First-principles data

With r2SCAN, we obtain for LiTlHgF6 (P-31c) a CBM effective mass of 0.50 mₑ. Calculations on Pu2Al3Ge (R-3m) with r2SCAN yield a D(EF) with spin-orbit interaction of 0.83 per eV per atom.